{"formula": "ordered GeS₀.₄Se₀.₂Te₀.₄ (0 1 0) surface", "sg": "No. 8", "case": "4.0 Å film", "xc": "MS-PBEl", "calculated band gap E_g [eV]": 0.95}
{"formula": "Ba3Gd4O9", "sg": "R3", "xc": "optPBE-vdW", "maximum local spin moment [Bohr magnetons]": 6.769}
{"formula": "Sr₂PbGe₂ (1 0 0) surface", "sg": "No. 65", "case": "6.0 Å film", "xc": "HSE06", "work function [eV]": 3.36}
{"formula": "LuScGe2", "sg": "Pm", "xc": "r2SCAN", "average volume per atom [A^3/atom]": 20.0}
{"formula": "InGa2TeSSe", "sg": "Cm", "xc": "PET-OMat-S+D3(BJ) (machine-learned potential)", "formation energy [eV per atom]": -0.46}
{"formula": "NaFeAlH₆", "sg": "No. 149", "case": "Al(Fe)⁰ defect, 72-atom cell, from the pure elements", "xc": "PBEsol", "defect formation enthalpy ΔH_f [eV]": 1.25}
{"formula": "Pd₃TlH", "sg": "No. 221", "case": "Pb(Tl) defect, 1 in 7", "xc": "PBEsol", "remark": "doubtful: the average over energy may be far from the value at the Fermi level itself, and can even change the other way", "density of states within about 0.4 eV of the Fermi energy [states/eV per atom]": 0.134}
{"formula": "Mo₁₂PtGe₃", "sg": "No. 47", "xc": "r2SCAN+rVV10+SOC", "density of states within about 0.4 eV of the Fermi energy [states/eV per atom]": 0.505}